Computed values

ordered FeSe0.25Te0.75 in Amm2, orthorhombic, isolated sheet, 1 layer thick; LDA; magnetization M: 0.93 μ_B/atom
ordered Al0.25In0.25Ga0.5Sb in P-42m, tetragonal; r²SCAN; crystallographic density D_x: 5.220 g/cm³; average nearest-neighbour interatomic distance: 2.692 Å; unit-cell edge length a: 6.247 Å; lattice constant c: 6.262 Å; mean nearest-neighbour (NN) distance of aluminum for a coordination number of 4: 2.685 Å; mean nearest-neighbour (NN) distance of gallium for a coordination number of 4: 2.676 Å
VNbC2 in P-6, hexagonal; LDA (remark: doubtful: it includes the strain energy of another functional's geometry); E_f: 0.02 eV/atom
hexagonal GeSb4Te7 in P-3m1, neutral Te interstitial, 36-atom cell; GGA-PBE; maximum change in position of a host atom: 1.133 Å
δ′-Ti2N, nitrogen-site hydrogen (H_N), sublattice concentration 1/10; LDA (remark: doubtful: it includes the strain energy of another functional's geometry); substitution energy E_sub: 4.40 eV
RuNiAl2 (110) in P4/mmm, tetragonal, 8.4 Å thin film; r²SCAN; DOS within ~0.2 eV of E_F: 0.485 states/eV per atom
Hf3S4 (001) in C2/m, monoclinic, 5.6 Å thin film; GGA-PBE (remark: doubtful: it includes the strain energy of another functional's geometry); γ_surf: 0.41 J/m²
Mg2Cd2HgSe5 in C2; vdW-DF-cx (remark: doubtful: it includes the strain energy of another functional's geometry); E_f: -0.79 eV/atom
ordered AlAs0.25P0.75 in P-43m, cubic; B3LYP; calculated energy gap: 2.68 eV
WMo2S4Se2 in P3m1, trigonal, neutral selenium-site vacancy (V_Se) (next to 3 Mo), 36-site supercell, all Δμ = 0 relative to the elemental phases; rev-vdW-DF2; ΔE_f: 2.68 eV
W3Ge2Si4 in Fmm2, neutral Si vacancy (next to 4 Ge, 1 Si and 5 W), 27-atom cell, from the pure elements; LDA (remark: doubtful: it includes the strain energy of another functional's geometry); ΔE_f: 2.25 eV
LiCl in P63mc, Te substituting for Cl, 1 in 24; LDA; net spin magnetisation per cell: 0.998 μB; largest single-site spin moment (m_max): 0.410 μB
ordered GaAs0.8Sb0.2 (010) in Cm, monoclinic, 6.1 Å thin film; HSE06@PBE; IP: 5.25 eV
Janus SnSSe in P3m1, sheet, 5 layers; LDA (remark: doubtful); IP: 6.54 eV
Sb2Te3 in Pnma, orthorhombic, isolated sheet, 1 layer thick; r2SCAN+D3(BJ); calculated direct gap E_g,dir: 0.972 eV
FeCoNi (11-20) in P3m1, trigonal, 6.0 Å thin film; GGA-PBE; DOS within ~0.2 eV of E_F: 1.018 states/eV per atom; spin polarisation of the electronic states near the Fermi level: -67.38 %; largest single-site spin moment (m_max): 2.814 μB
MgCdZnO3 (11-20) in P3m1, trigonal, 5.0 Å thin film; GGA-PBE; IP: 5.47 eV
SnO2 (100) in I4/m, tetragonal, 16.2 Å thin film; GGA-PBE; average nearest-neighbour interatomic distance: 2.069 Å; z_max − z_min of the slab's atomic positions: 15.78 Å; minimum atomic pair distance r_min: 2.018 Å
6H-PbI2, iodine-site sulfur (S_I) (site 3 of 6), sublattice concentration 1/24; r2SCAN+rVV10; unit-cell edge length a: 4.510 Å; lattice constant c: 21.26 Å; doped-site bond distance d_avg, averaged over the 3 nearest neighbours: 2.778 Å; atomic volume change ΔΩ/Ω_0: -1.854 %
YGa2N3 in P3m1, trigonal, gallium-site zinc (Zn_Ga) (site 2 of 2), sublattice concentration 1/8; r²SCAN; substitution energy E_sub: 2.36 eV
ordered Hf0.4Zr0.6S2 in C2/m, monoclinic, isolated sheet, layer count 2; r²SCAN (remark: doubtful: differences from other cells or methods may come from unequal k-meshes, smearings or other settings); m_h* (harmonic average over directions): 0.281 m_0
NaCl-type LiH, lithium-site palladium (Pd_Li), sublattice concentration 1/27; GGA-PBEsol; unit-cell edge length a: 3.993 Å; atomic volume change ΔΩ/Ω_0: 0.877 %
Zr2FeB2 in P4/mbm, tetragonal; GGA-PBE; DOS within ~0.4 eV of E_F: 0.422 states/eV per atom; spin polarisation of the electronic states near the Fermi level: 7.76 %; largest single-site spin moment (m_max): 0.489 μB
InAlPAs in R3m, Zn substituting for In, 1 in 7; GGA-PBEsol; unit-cell edge length a: 4.052 Å; lattice constant c: 19.93 Å; doped-site bond distance d_avg, averaged over the 4 nearest neighbours: 2.382 Å; atomic volume change ΔΩ/Ω_0: -1.832 %
ordered Sc0.8In0.2N in R-3m, rhombohedral, neutral indium on the scandium site (In_Sc) (site 2 of 2), 30-site supercell, all Δμ = 0 relative to the elemental phases; GGA-PBEsol; ΔE_f: 4.59 eV
Cd2PI in P3m1, (11-20) surface, 4.3 Å film; revTPSS (remark: doubtful: it includes the strain energy of another functional's geometry); γ_surf: 0.16 J/m²
ZrSnSe4, tin-site antimony (Sb_Sn) in a sheet, sublattice concentration 1/6; GGA-PBE (remark: doubtful: it includes the strain energy of another functional's geometry); substitution energy E_sub: 0.19 eV
MoSe2, neutral selenium-site vacancy (V_Se) in a sheet, 36-site supercell, μ_Se at the Se-rich limit; LDA (remark: doubtful: it includes the strain energy of another functional's geometry); ΔE_f: 2.89 eV
ordered W0.5Mo0.5Se2 in C2/m, monoclinic, isolated sheet, layer count 2; optB88-vdW; IP: 5.16 eV
Cu4BiAsP2S4 in Pm; PET-MAD-S 1.6 (machine-learned potential); bulk modulus K: 70 GPa
SnSiGe2 in R3m, C substituting for Ge (next to 1 Si and 3 Sn), 25% C; GGA-PBEsol; DOS within ~0.4 eV of E_F: 0.117 states/eV per atom
GaAs in R-3m, neutral Ga-on-As antisite, 28-atom cell, As-rich; GGA-PBEsol; ΔE_f: 1.63 eV